First-principles data

formula	system	functional	remark	result
P4/nmm LaOCl(001) on Fm-3m Rh(100)	-	r2SCAN+rVV10	an idealized interface; this method failed its lab check	inverse interface capacitance with frozen ions -2.0 m²/F; added equivalent oxide thickness with frozen ions -0.7 Å
Co(111) (Fm$\bar{3}$m) covered by NbGe$_2$(0001) (P6$_2$22)	-	r2SCAN+rVV10	-	work of separation 4.05 J/m²; shortest distance across 2.43 Å; contact potential -0.87 eV
P4/mmm MnIr(110) on F-43m GaAs(110)	-	r2SCAN+rVV10	-	shortest distance across 2.44 Å; interface dipole 0.41 eV
β-Al0.25Ga1.75O3/β-Al1.5Ga0.5O3 on β-Al1.5Ga0.5O3(010)	-	a dielectric-dependent hybrid + SOC	-	electron barrier from the first layer into the second 1.337 eV; calculated first layer's gap 5.528 eV; calculated second layer's gap 7.064 eV
Cs$_2$HgO$_2$(001) (I4/mmm) covered by NbN(10$\bar{1}$0) (P$\bar{6}$m2)	-	r2SCAN+rVV10	-	shortest distance across 3.27 Å; interface dipole 2.93 eV
W(110) on Y2O3(110) (bixbyite structure)	-	r2SCAN+rVV10	this method failed a lab check: a work of adhesion's change between two substrates	work of separation 1.56 J/m²; work of adhesion (at most twice the metal's surface energy) 1.56 J/m²; contact angle 127 degrees
a-Y$_{0.6}$Si$_{0.4}$O$_{1.7}$ deposited on SiGe	-	dielectric-dependent PBE0	a learned potential made the glass; this method failed its lab check	calculated insulator gap 6.907 eV
PbBr$_2$(001) (Pnma) covered by TiO$_2$(101) (P4$_2$/mnm)	-	r2SCAN+rVV10 with HSE06 band edges	-	valence offset (film less substrate) -0.34 eV
Te in place of P at the interface of TiN(001) on InP(001)	1.43×10¹⁴ per cm²	HSE06	a lone dopant may differ; an idealized interface; the same calculation in r2SCAN failed its lab check on Si and Ge	energy relative to the main interface site (in place of P, in the interior of InP) 1.37 eV; energy relative to the main interface site (in place of P, in the third atomic layer of InP) 0.79 eV; energy relative to the main interface site (in place of P, in the first atomic layer of InP) 0.00 eV
NbAl3 on GaN(10-10)	-	r²SCAN	-	interface energy 1.19 J/m²
InAs(110) (F$\bar{4}$3m) covered by IrO$_2$(100) (P4$_2$/mnm)	-	r2SCAN+rVV10	-	shortest distance across 1.92 Å; interface dipole 1.41 eV
SiC(110) (F$\bar{4}$3m) covered by GeTe(11$\bar{2}$0) (R3m)	-	r2SCAN+rVV10 with HSE06 band edges	-	valence offset (film less substrate) 1.28 eV; conduction offset (film less substrate) -0.24 eV
InAs(110) (F$\bar{4}$3m) covered by CuAlTe$_2$(110) (I$\bar{4}$2d)	-	r2SCAN+rVV10	-	work of separation 1.19 J/m²; shortest distance across 2.34 Å; interface dipole 0.17 eV
ZnO(10$\bar{1}$0) (P6$_3$mc) covered by ZrO$_2$(111) (Fm$\bar{3}$m)	-	r2SCAN+rVV10	-	work of separation 1.33 J/m²; shortest distance across 1.96 Å; interface dipole 0.41 eV
Al$_2$O$_3$(0001) (R$\bar{3}$c) covered by SrCaGe(001) (Pnma)	-	r2SCAN+rVV10 with HSE06 band edges	-	valence offset (film less substrate) 6.23 eV; conduction offset (film less substrate) -1.11 eV
β-Ga$_2$O$_3$(001)–PdSn$_4$ interface	-	r²SCAN	-	interface energy 1.09 J/m²